With SCAN+rVV10, we obtain for ZrPtGe (P-62m) (remark: doubtful: it includes the strain energy of another functional's geometry) an E_form of -1.18 eV atom⁻¹.